At the MACE-MPA-0 (machine-learned potential) level, Ni6Ga4AlTl (I4/mmm) shows an elastic constant C44 of 47.55 GPa, a ν_H of 0.401, an isotropic aggregate V_P of 4.458 km s⁻¹, a polycrystalline transverse sound velocity of 1.815 km s⁻¹ and a Debye temperature from elastic constants of 259.6 K.
According to MACE-MPA-0 (machine-learned potential), BeMg3Te4 (I-42m) has an elastic constant C44 of 22.78 GPa, a ν_H of 0.346, an isotropic aggregate V_P of 4.138 km s⁻¹, a polycrystalline transverse sound velocity of 2.006 km s⁻¹ and a Debye temperature from elastic constants of 213.4 K.
According to SevenNet-0 (machine-learned potential), ordered Mg0.2Cd0.2Zn0.6Te (R3m) has an elastic constant C44 of 11.14 GPa, a ν_H of 0.350, an isotropic aggregate V_P of 3.361 km s⁻¹, a polycrystalline transverse sound velocity of 1.616 km s⁻¹ and a Debye temperature from elastic constants of 170.7 K.
According to EAM (force field), NiAg2 (I4/mmm) has an elastic constant C44 of 57.50 GPa, a ν_H of 0.348, an isotropic aggregate V_P of 4.112 km s⁻¹, a polycrystalline transverse sound velocity of 1.986 km s⁻¹ and a Debye temperature from elastic constants of 266.8 K.
According to PBEsol, In5Ga2P3As4 (R3m) has an elastic constant C44 of 27.73 GPa, a ν_H of 0.287, an empirical Vickers hardness estimate of 4.662 GPa, an isotropic aggregate V_P of 4.476 km s⁻¹, a polycrystalline transverse sound velocity of 2.446 km s⁻¹ and a Debye temperature from elastic constants of 276.2 K.
According to PET-OMat-S (machine-learned potential), TiCuPtAl (F-43m) has an elastic constant C44 of 85.39 GPa and a ν_H of 0.389.
According to PBEsol, K3As (P63/mmc) has an elastic constant C44 of 5.25 GPa, a ν_H of 0.292, an isotropic aggregate V_P of 3.275 km s⁻¹, a polycrystalline transverse sound velocity of 1.775 km s⁻¹ and a Debye temperature from elastic constants of 177.7 K.
According to MACE-MPA-0 (machine-learned potential), VInBiF6 (P3) (remark: doubtful: it relaxed to a cell whose proportions differ from the given one's by over 8%) has an elastic constant C44 of 7.20 GPa, a ν_H of 0.350, an isotropic aggregate V_P of 3.303 km s⁻¹, a polycrystalline transverse sound velocity of 1.586 km s⁻¹ and a Debye temperature from elastic constants of 193.3 K.
According to MACE-MPA-0 (machine-learned potential), BaSnWO6 (P312) has an elastic constant C44 of 28.67 GPa, a ν_H of 0.306, an isotropic aggregate V_P of 4.655 km s⁻¹, a polycrystalline transverse sound velocity of 2.461 km s⁻¹ and a Debye temperature from elastic constants of 321.4 K.
According to PBEsol, In7P2As4Sb (R3m) has an elastic constant C44 of 23.02 GPa, a ν_H of 0.300, an empirical Vickers hardness estimate of 3.881 GPa, an isotropic aggregate V_P of 4.080 km s⁻¹, a polycrystalline transverse sound velocity of 2.181 km s⁻¹ and a Debye temperature from elastic constants of 238.1 K.
According to PBEsol, ordered Cd0.5Hg0.25Zn0.25Se (R3m) has an elastic constant C44 of 14.78 GPa, a ν_H of 0.358, an isotropic aggregate V_P of 3.492 km s⁻¹, a polycrystalline transverse sound velocity of 1.641 km s⁻¹ and a Debye temperature from elastic constants of 183.7 K.
According to LDA, TlHCl2 (R-3m) has an elastic constant C44 of 0.01 GPa.